Simulation summary

We ran r2SCAN+rVV10 on KTlIn2I4 (space group P2/m) and found that its electron effective mass along [101] is 0.25 m_0, its electron mass parallel to the b-axis is 0.26 m_0 and its electron effective mass along [10−1] is 0.74 m_0.
When Sr6CaHf(BO3)6 (space group R-3) is calculated with HSE06, the theoretical smallest valence-to-conduction band separation at the same k-point is 6.50 eV, the theoretical E_g (with SOC) is 6.45 eV and the theoretical lowest direct bandgap including spin-orbit interaction is 6.49 eV.
We ran r2SCAN on SrAg2Zn (space group Pnma) and found that its 400–700 nm absorption cross section per volume of a sphere in water in the small-particle limit is 25 μm²/μm³ and its 700–1350 nm absorption cross section per volume of a sphere in water in the small-particle limit is 4.2 μm²/μm³.
When Ba2CuO2I2 (space group I4/mmm) is calculated with r2SCAN+rVV10, the total magnetic moment per atom is 0.00 Bohr magnetons per atom.
When uranyl selenite (UO2(SeO3)) (space group P2_1/m) is calculated with r2SCAN shifted to the HSE06 gap with spin–orbit coupling, the principal refractive index at 589 nm (axis inclined 37° to c) is 1.93, the principal refractive index at 589 nm (40° from a) is 1.98 and the refractive index n_b at 589 nm is 2.00.
We ran r2SCAN+U on Co2Mn3Cr(PO4)6 (space group P1) and found that its incompressibility is 149 GPa.
When ordered Ba0.5Ca0.5InSn (space group P-3m1) is calculated with r2SCAN, the Sn 5s orbital occupancy per atom is 1.4, the band center ε_5s − E_F of occupied Sn states is -7.56 eV, the Sn 5p orbital occupancy per atom is 3.2 and the band center ε_5p − E_F of occupied Sn states is -2.40 eV.
When Sr8Pd2In (space group C2/m) is calculated with r2SCAN, the N_4d(E_F) of Sr in states/(eV·Sr atom) is 0.70, the N_4d(E_F) of Pd in states/(eV·Pd atom) is 0.082, the N_5s(E_F) of In in states/(eV·In atom) is 0.030 and the N_5p(E_F) of In in states/(eV·In atom) is 1.30.
We ran r2SCAN+rVV10 on CsCl-type tin telluride and found that its imaginary part of the interband dielectric function at 0.5 eV is 16, its imaginary part of the interband dielectric function at 0.75 eV is 16, its imaginary part of the interband dielectric function at 1 eV is 14, its imaginary part of the interband dielectric function at 1.25 eV is 16, its imaginary part of the interband dielectric function at 1.5 eV is 20 and its imaginary part of the interband dielectric function at 2 eV is 17.
When SiNF (space group Pmn2_1) is calculated with r2SCAN with spin–orbit coupling, the spin-orbit-induced spin splitting in the valence band is 0.00 meV and the spin-orbit-induced spin splitting in the conduction band is 0.00 meV.
We ran r2SCAN on TiPdSb (space group P-62m) and found that its EFG V_zz (Ti) is 1.33 ×10²¹ V/m², its η of the EFG at Ti is 0.17, its absolute value of eQV_zz/h at the titanium nucleus is 7.96 MHz, its position of the highest-frequency peak in the titanium NQR spectrum is 1.70 MHz, its EFG V_zz (Pd) is -0.73 ×10²¹ V/m² and its η of the EFG at Pd is 0.97.
We ran r2SCAN+rVV10 shifted to the HSE06 gap on KPbYCl6 (space group P-31c) and found that its E_onset (direct absorption, α = 1/μm) is 5.70 eV, its theoretical energy difference ΔE (absorption onset minus band gap) is 0.12 eV, its E_onset (direct absorption, α = 10/μm) is 5.73 eV, its linear absorption coefficient (direct transitions, 589 nm) is 0.00 per μm and its theoretical maximum power conversion efficiency of a 0.5 μm thick solar cell from direct absorption is 0.0 %.
We ran r2SCAN on ScHf2Ni3 (space group P4/mmm) and found that its cell volume per atom is 15.9 Å³ per atom.
We ran r2SCAN on SrAgScSe2S (space group Cmcm) and found that its Ag 4d orbital occupancy per atom is 9.7, its occupied Ag 4d band center relative to the valence band maximum is -4.19 eV, its Sc 3d orbital occupancy per atom is 1.6, its Se 4p orbital occupancy per atom is 5.0, its occupied Se 4p band center relative to the valence band maximum is -2.40 eV and its S 3p orbital occupancy per atom is 5.1.
We ran r2SCAN on CrPd12Zn3 (space group P4/mmm) and found that its Cr 3d orbital occupancy per atom is 4.8, its band center ε_3d − E_F of occupied Cr states is -1.84 eV, its Pd 4d orbital occupancy per atom is 9.4, its band center ε_4d − E_F of occupied Pd states is -2.67 eV, its Zn 3d orbital occupancy per atom is 10 and its band center ε_3d − E_F of occupied Zn states is -6.98 eV.
When Ta6MnSn2 (space group P-62m) is calculated with r2SCAN, the Sn 5p orbital occupancy per atom is 3.0 and the band center ε_5p − E_F of occupied Sn states is -3.83 eV.